DFT results

crystal, space group, functional, result
tetragonal In₄CrCl₆, P4/mnc, r2SCAN+U+rVV10, average Bader volume of In 27.5 Å^3; average Bader volume of Cr 11.2 Å^3; average Bader volume of Cl 29.1 Å^3
monoclinic Cu₆Ge₅, C2/c, DFT (r2SCAN), average Bader volume of Cu 12.3 Å^3; average Bader volume of Ge 17.7 Å^3